HSE06 at r2SCAN's lattice gives the V_P-N_P complex in zinc-blende gallium monophosphide (charge +1, C1 symmetry, local vibrational mode: the 2nd highest of 3) an ω_harm (64-site cell, 1 k-point) of 476 cm-1. harmonic transition-state theory on rev-vdW-DF2 gives the reaction Ti(CH3)Cp2* → TiCp2* + CH3* on N/Ti-terminated TiN(100) (remark: this method missed its lab check on barriers; the barrier may be far too high, as the path may not begin at the reactant's lowest pose) a decadic logarithm of the forward rate coefficient in s⁻¹ at 200 °C of -2.8, a decadic logarithm of the forward rate coefficient in s⁻¹ at 300 °C of 0.0, a decadic logarithm of the forward rate coefficient in s⁻¹ at 400 °C of 1.9 and a log10 of the reverse rate constant in s⁻¹ at 300 °C, per site at unit coverages of 6.0.